compound  symmetry  system  functional  result
Ga2SeS  -  sheet  PBEsol  lowest optical phonon at the zone centre (negative if imaginary) 60.72 cm⁻¹
ZnSnO2  P4mm  -  LDA  lowest optical phonon at the zone centre (negative if imaginary) 150.6 cm⁻¹
ScPb2NbO6  Amm2  -  SevenNet-l3i5 (machine-learned potential)  lowest optical phonon at the zone centre (negative if imaginary) 41.07 cm⁻¹
Pt3Zn3In2  Pmm2  -  PET-OMAD-S (machine-learned potential)  lowest optical phonon at the zone centre (negative if imaginary) -27.26 cm⁻¹
LiCaN  Pnma  biaxially strained by -1% in the (001) plane  PBEsol  lowest optical phonon at the zone centre (negative if imaginary) 125.0 cm⁻¹; mean electronic relative permittivity 5.908; long-wavelength refractive index (mean over directions) 2.431
Ge2HfSnO6  P4/mmm  -  PBEsol  lowest optical phonon at the zone centre (negative if imaginary) -235.1 cm⁻¹
rutile SnO2  P42/mnm  +1.5% biaxial strain in the (001) plane  PBE  lowest optical phonon at the zone centre (negative if imaginary) 120.9 cm⁻¹
FeIr3Ni2Si3  P3m1  -  MACE-MPA-0 (machine-learned potential)  lowest optical phonon at the zone centre (negative if imaginary) 37.44 cm⁻¹
WMo3Se8  P-6m2  -0.5% [1-100] uniaxial strain  PBE+D3(BJ)  lowest optical phonon at the zone centre (negative if imaginary) 19.58 cm⁻¹; mean electronic relative permittivity 14.00
FeSi-type RuSi  P213  -  PBE  lowest optical phonon at the zone centre (negative if imaginary) 157.9 cm⁻¹
SnSi4Ge5  I-4m2  -2.4% biaxial strain in the (001) plane  PET-OMat-S (machine-learned potential)  lowest optical phonon at the zone centre (negative if imaginary) 51.58 cm⁻¹
Hg2SeTe  R3m  at 3 GPa  MACE-MPA-0 (machine-learned potential)  lowest optical phonon at the zone centre (negative if imaginary) 17.62 cm⁻¹